Calculated properties

BaRu2SbP [I4mm] by PET-OMAD-S (machine-learned potential) → Hill-averaged shear modulus G_H 40.18 GPa, E_Hill 102.3 GPa, elastic stiffness c11 159.9 GPa, elastic stiffness c12 58.91 GPa, elastic stiffness c13 57.45 GPa, elastic stiffness c33 71.01 GPa
WIr2Co [Cmcm] by MACE-MPA-0 (machine-learned potential) → Hill-averaged shear modulus G_H 189.5 GPa, E_Hill 484.8 GPa, Poisson's ratio from the Hill-averaged bulk and shear moduli 0.279, isotropic aggregate V_P 5.715 km s⁻¹, polycrystalline shear wave velocity 3.164 km s⁻¹, elastic Debye temperature θ_D 438.0 K
MgZrPd2 [Fm-3m] by PET-MAD-S 1.6 (machine-learned potential) → Hill-averaged shear modulus G_H 25.23 GPa, E_Hill 70.38 GPa, elastic stiffness c11 130.7 GPa, elastic stiffness c12 102.1 GPa, elastic stiffness c44 36.89 GPa, Poisson's ratio from the Hill-averaged bulk and shear moduli 0.395
Mn7CuO8 [P4/mmm] by MACE-MPA-0 (machine-learned potential) (remark: not the ground state) → Hill-averaged shear modulus G_H 41.30 GPa, E_Hill 113.5 GPa, elastic stiffness c11 190.7 GPa, elastic stiffness c12 144.5 GPa, elastic stiffness c13 139.7 GPa, elastic stiffness c33 150.8 GPa